Simulation summary

When Sr$_{3}$Mg$_{2}$Al$_{4}$ (010) [C2/m] (4.8 Å film) is calculated with DFT (r2SCAN), the work function φ is 2.4 eV.
When Fe$_{3}$AlGe (10-11) [R-3m] (16.8 Å film) is calculated with DFT (r2SCAN), the D(E) averaged from about 0.2 eV below to about 0.2 eV above E$_{F}$ is 0.483 states/eV per atom, the spin polarization P close to the Fermi level is -15.91 % and the maximum atom-resolved spin moment is 2.738 Bohr magnetons.
When the point defect $\mathrm{Nb_{V}}$ in VPd$_{4}$Cu$_{3}$ [Pmma] (1 in 4) is calculated with DFT (PBEsol) (remark: doubtful), the substitutional energy is -0.5 eV.
When the point defect $\mathrm{Zn_{Al}}$ (next to 3 As and 1 P) in Al$_{6}$PAs$_{5}$ [C222] (1 in 12) is calculated with DFT (PBEsol), the theoretical widest gap in the density of states around E$_{F}$ is 1.127 eV and the theoretical HOMO-LUMO energy gap ΔE$_{HL}$ is 0.000 eV.
We ran PBEsol+SOC on the point defect $\mathrm{Rh_{Mg}}$ in β-NaFeO2-type MgSiN$_{2}$ (1 in 8) and found that its net μ$_{spin}$ per cell is 0.999 Bohr magnetons, its maximum atom-resolved spin moment is 0.613 Bohr magnetons and its largest orbital moment magnitude on any atom is 0.209 Bohr magnetons.
We ran hybrid DFT (HSE06) on BeTlBr$_{3}$ (001) [C2/m] (10.8 Å film) and found that its theoretical lowest direct bandgap is 4.875 eV.
When a free-standing 2D crystal of Sb2SSeTe is calculated with DFT (PBEsol), the a-axis length is 4.036 Å, the b lattice parameter is 6.982 Å and the thickness t measured between outermost atomic centres is 6.978 Å.
When Ga substituting for Fe in MnFe2Ni2 [R-3m] (1 in 14) is calculated with DFT (PBEsol), the D(E) averaged from about 0.4 eV below to about 0.4 eV above E$_{F}$ is 1.366 states/eV per atom, the spin polarization P close to the Fermi level is 0.09 %, the net μ$_{spin}$ per cell is 49.12 Bohr magnetons and the maximum atom-resolved spin moment is 2.368 Bohr magnetons.